Calculated properties

CaCdCl₄, two-dimensional structure by LDA -> ionization potential 8.30 eV
BN, sheet by PBE -> ionization potential 5.82 eV
Al₂SeS, two-dimensional structure, lattice fixed to that of Ga₂SeS by PBEsol (remark: doubtful) -> ionization potential 5.98 eV
Zr2Se3Te, sheet by PBE -> ionization potential 5.66 eV
MoSeTe, two-dimensional structure by PBE (remark: doubtful) -> ionization potential 4.78 eV
GeSSe, two-dimensional structure, uniaxial ΔL/L0 = +1.2% along the in-plane direction orthogonal to a shortest lattice vector by HSE06 (remark: doubtful) -> ionization potential 6.19 eV
AlLiBr₄, two-dimensional structure, lattice fixed to that of LiAlCl₄ by PBE -> ionization potential 6.34 eV
MoWS₄, two-dimensional structure by HSE06@PBE -> ionization potential 5.99 eV
In5GaTe6, sheet by optB86b-vdW -> ionization potential 5.51 eV
Mo₂SSe₃, two-dimensional structure, biaxial strain ε∥ = +0.8% by LDA (remark: doubtful) -> ionization potential 6.00 eV
TiZrS₆, two-dimensional structure by HSE06 (remark: doubtful) -> ionization potential 6.38 eV
SnSb2Te4, sheet, +1.6% biaxial strain in its plane by HSE06 (remark: doubtful: the step to a band edge, which was taken from another method's bands, may not hold here) -> ionization potential 5.32 eV
TiZrHfSe₆, two-dimensional structure by RPBE -> ionization potential 5.29 eV
PbSn₃O₄, two-dimensional structure, uniaxial ΔL/L0 = -0.8% along the in-plane direction orthogonal to a shortest lattice vector by optB86b-vdW (remark: doubtful) -> ionization potential 5.59 eV
PbSe, two-dimensional structure by HSE03 -> ionization potential 4.57 eV
GeBi2STe3, sheet by PBE (remark: doubtful) -> ionization potential 5.23 eV
Zr₂Hf₃S₁₀, two-dimensional structure, uniaxially strained by +1.5% along a shortest lattice vector by PBE -> ionization potential 6.43 eV
PtTe2, sheet, +2.25% uniaxial strain along a shortest lattice vector, other dimensions held by r²SCAN -> ionization potential 4.94 eV
Ge₂SeTe, two-dimensional structure, uniaxial ΔL/L0 = +1% along the in-plane direction orthogonal to a shortest lattice vector by LDA -> ionization potential 4.48 eV
InS, two-dimensional structure, uniaxial ΔL/L0 = +0.75% along the in-plane direction orthogonal to a shortest lattice vector by PBE+SOC -> ionization potential 6.22 eV
Ge₃Si₃P₄As₂, two-dimensional structure, biaxial strain ε∥ = +2% by PBE -> ionization potential 5.48 eV
PtSSe, sheet by PBE -> ionization potential 5.89 eV
BAs, sheet by r²SCAN -> ionization potential 5.09 eV
ZrSSe, two-dimensional structure by PBE (remark: doubtful) -> ionization potential 5.82 eV
ZrNBr, two-dimensional structure by r²SCAN -> ionization potential 6.78 eV
GeSe, two-dimensional structure by HSE06@PBE -> ionization potential 4.39 eV
ZrNCl, two-dimensional structure, uniaxial ΔL/L0 = +0.75% along the in-plane direction orthogonal to a shortest lattice vector by PBE0@PBE -> ionization potential 7.75 eV
Sb2S3, sheet, on the lattice of Sb2Se3 by PBE+D3(BJ) -> ionization potential 5.52 eV
CrWO₆, two-dimensional structure, lattice fixed to that of WMoO₆ by PBEsol (remark: doubtful) -> ionization potential 8.89 eV
NiSnBr₄, two-dimensional structure by PBEsol -> ionization potential 5.72 eV
Mo₂SeS₃, two-dimensional structure, biaxial strain ε∥ = +1.6% by PW91 -> ionization potential 5.69 eV
GeSb₂Se₄, two-dimensional structure by LDA (remark: doubtful) -> ionization potential 5.11 eV